DFT results

One impact of a neutral 25 eV Ar atom on Si(100)-(2×1), with one H on each dimer atom, after 6.8 exchanges per nm² of H for Cl (incident along the normal, on a line that passes 1.95 Å from Cl 1.9 Å above the top and 1.23 Å from Si 2.5 Å below the top, slab at 0 K, depths below the host's highest atom, negative above it) was studied in r²SCAN molecular dynamics (remark: one trajectory, not a mean), where its instantaneous projectile kinetic energy (t = 39.2 fs) equals 19.30 eV, its instantaneous projectile kinetic energy (t = 45.9 fs) equals 19.17 eV, its instantaneous projectile kinetic energy (t = 66.5 fs) equals 4.94 eV, its instantaneous projectile kinetic energy (t = 118.3 fs) equals 0.01 eV, its instantaneous projectile kinetic energy (t = 328.3 fs) equals 0.26 eV and its instantaneous projectile kinetic energy (t = 487.3 fs) equals 0.33 eV.